Calculations on V2WFe (space group Pmma) with DFT (r2SCAN) yield an absolute local spin moment on W including SOC of 0.22 Bohr magnetons, an absolute local spin moment on Fe including SOC of 2.34 Bohr magnetons and a net spin moment μ$_{S}$ from a spin-orbit calculation of 0.68 μB per formula unit. Calculations on IrMn$_{6}$Ru (space group #83) with DFT (r2SCAN) yield an absolute local spin moment on Mn including SOC of 3.62 Bohr magnetons. With r2SCAN+rVV10, we obtain for Tl2TcCl6 (space group Fm-3m) an absolute local spin moment on Tc including SOC of 2.02 Bohr magnetons. With DFT (r2SCAN), we obtain for NpSi (space group #62) an absolute local spin moment on Np including SOC of 3.67 Bohr magnetons and a net spin moment μ$_{S}$ from a spin-orbit calculation of 4.44 μB per formula unit. With DFT (r2SCAN), we obtain for FeSe$_{5}$Th$_{2}$ (space group #15) an absolute local spin moment on Fe including SOC of 3.40 Bohr magnetons. Calculations on CrNpF6 (space group R-3) with r2SCAN+U yield an absolute local spin moment on Cr including SOC of 2.48 Bohr magnetons, an absolute local spin moment on Np including SOC of 3.28 Bohr magnetons and a net spin moment μ$_{S}$ from a spin-orbit calculation of 6.88 μB per formula unit. Calculations on Ge$_{3}$Pt$_{4}$Sr$_{2}$Ti (space group #115) with DFT (r2SCAN) yield an absolute local spin moment on Ti including SOC of 0.60 Bohr magnetons. Calculations on Bi$_{2}$NiO$_{6}$Zn (space group #14) with r2SCAN+U yield an absolute local spin moment on Ni including SOC of 1.66 Bohr magnetons.